According to ωB97M-V/SMD//B3LYP-D4 with no outer waters, aqueous [Ta(H3SiO4)2(OH)4]⁻ (octahedral, singlet, ligand bound by 2 O, protonated at O ×6; ligand, in any protonation state: silicate) has a lowest tantalum–ligand O Wiberg bond order of 0.69, a greatest Ta–O bond order (Wiberg) to the ligand of 0.70, a Ta–OH Wiberg bond index (min) of 0.68 and a maximum Ta–OH Wiberg bond index of 0.85.